We ran MN15-L on Ti₄IrRh₃As₄ (titanium iridium rhodium arsenide) (P-43m, #215) and found that its conduction-band effective mass is 0.62 mₑ.
When tungstia (P-42₁m, #113) (biaxially strained by +1.5% in the (110) plane, cell otherwise fixed) is calculated with LAK (remark: doubtful), the conduction-band effective mass is 0.41 mₑ. Experiment gives unstrained WO3 (P21/c) an electron mass of 0.9 m_e (298 K, approximate value).
When SiSn (I-4, #82) (ε_biax = +1.6% in the (001) plane) is calculated with r2SCAN meta-GGA (remark: doubtful), the conduction-band effective mass is 0.28 mₑ.
We ran WC on Ag2GeS3 (Cc) and found that its conduction-band effective mass is 0.09 mₑ.
We ran DFT (PBEsol) on Ge₂N₂O (Cmc2₁, #36) (ε_[010] = +1%, uniaxial) and found that its conduction-band effective mass is 0.32 mₑ.
When wolframite-type MgWO4 (P2/c) (-1.5% uniaxial strain along [010]) is calculated with TM, the conduction-band effective mass is 2.21 mₑ.
When C₄H₈N₂O₃ (P2₁, #4) (external pressure of 2 GPa) is calculated with r2SCAN+D3(BJ), the conduction-band effective mass is 3.01 mₑ.
When ZnGa₂SnO₆ (zinc gallium tin oxide) (R3, #146) (ε_[11-20] = +2%, uniaxial) is calculated with HSE06 hybrid DFT, the conduction-band effective mass is 0.24 mₑ.